Ir(EtCp)(cod) adsorbed on Ir(111), cod: 1,5-cyclooctadiene / detailed balance with unit sticking on optB88-vdW//rev-vdW-DF2 (remark: the same calculation in rev-vdW-DF2 missed its lab check on binding energies) / lg(k_des/s⁻¹) at T = 200 °C 3.2 / lg(k_des/s⁻¹) at T = 300 °C 5.8 / lg(k_des/s⁻¹) at T = 400 °C 7.5
HF adsorbed on Si-terminated NbSi2(10-12) / detailed balance with unit sticking on optB88-vdW//rev-vdW-DF2 (remark: the same calculation in rev-vdW-DF2 missed its lab check on binding energies) / lg(k_des/s⁻¹) at T = 200 °C 11.7 / lg(k_des/s⁻¹) at T = 300 °C 12.0 / lg(k_des/s⁻¹) at T = 400 °C 12.2